DFT results

| compound | symmetry | case | theory | result |
|---|---|---|---|---|
| zinc-blende beryllium selenide | - | - | r²SCAN+rVV10 | volume 17.1 Å³/atom |
| TaZn2 | I4/mmm | - | r²SCAN+SOC | volume 15.0 Å³/atom |
| SnGe2Si7 | R3m | - | hybrid DFT (HSE06) | calculated smallest direct gap 0.852 eV; hole mass (harmonic mean over directions) 0.215 m_e |
| AgGaSnO4 | I-4 | on the lattice of AgScSnO4 | hybrid DFT (HSE06) | calculated band gap 2.37 eV |